First-principles data

With r2SCAN, we obtain for the (010) facet of orthorhombic WYO₄ (Cmmm) (13.8 Å film) a γ_surf of 0.71 J m⁻². With PBEsol+DMFT, we obtain for an In atom occupying a Nb lattice site (In_Nb) in C15 Cr₂Nb (Fd3̄m) (1 in 8) a maximum PM-phase persistent d-shell moment of 0.221 Bohr magnetons and a largest instantaneous d-electron local moment of 2.017 Bohr magnetons. Calculations on a P atom occupying an O lattice site (P_O) in tetragonal MnSr₂Ge₂OS₆ (P4̄2₁m) (1 in 4) with r2SCAN+rVV10 (remark: not the ground state; doubtful: the run may have ended in a false, metastable or unconverged electronic or spin state) yield a substitution energy of 5.35 eV. Calculations on an In atom occupying a Mg lattice site (In_Mg) (site 1 of 3) in wadsleyite (magnesium orthosilicate) (Imma) (1 in 8) with HSE06 yield a substitution energy of 6.39 eV. With PBEsol, we obtain for trigonal ordered Rb₀.₅K₀.₅AgTe (P3̄m1) a bulk modulus B of 27 GPa. With PBEsol, we obtain for trigonal VCrCsCl₆ (P312) an average electron effective mass of 3.67 m_e. Calculations on a neutral Co-site vacancy (V_Co) in orthorhombic CoIr₂Mo (Amm2) (32-atom cell, from the pure elements) with HSE06 (remark: doubtful: it includes the strain energy of another functional's geometry) yield a defect formation enthalpy ΔHf of 2.19 eV. With r2SCAN, we obtain for Mo4Ru5Rh3Co4 (Fmm2) a density of states within about 0.4 eV of the Fermi energy of 0.794 states/eV per atom. With r2SCAN+rVV10, we obtain for a Ge atom occupying a Nb lattice site (Ge_Nb) in orthorhombic ScNbO₄ (scandium niobate) (Pnc2) (1 in 8) a substitution energy of 6.59 eV. With r2SCAN, we obtain for the (100) facet of tetragonal NpOSe (P4/nmm) (5.7 Å film) (remark: doubtful: it includes the strain energy of another functional's geometry) a γ_surf of 1.00 J m⁻². With r2SCAN, we obtain for cubic ordered Cd₀.₂₅Hg₀.₇₅S (Pm3̄m) a density of 8.342 g/cm³, an average nearest-neighbor distance of 2.757 Å, a lattice parameter a of 5.514 Å, a mean nearest-neighbour (NN) distance of cadmium for a coordination number of 6 of 2.757 Å and a mean nearest-neighbour (NN) distance of mercury for a coordination number of 6 of 2.757 Å. With HSEsol, we obtain for hexagonal Al₅Rh₂ (P6₃/mmc) a density of states within about 0.4 eV of the Fermi energy of 0.109 states/eV per atom.